We ran GW (G0W0 from HSE06) on trigonal BeHg2Te3 (P3m1, No. 156) and found that its calculated energy band gap is 0.80 eV.
When monoclinic TiHf2S2Se4 (C2, No. 5) is calculated with HSE06 hybrid DFT, the calculated energy band gap is 0.89 eV.
When rhombohedral Ca2LaNbO6 (R3, No. 146) (-1% equibiaxial strain in (0001)) is calculated with HSE06 hybrid DFT, the calculated energy band gap is 5.32 eV.
When tetragonal CuIn3Sb2Te2 (P-4m2, No. 115) (uniaxial strain ε = -2% along [100]) is calculated with HISS, the calculated energy band gap is 0.86 eV.